Task: estimate the r²SCAN result for BePtBr6 [#2].
Answer: formation energy -0.6 eV atom⁻¹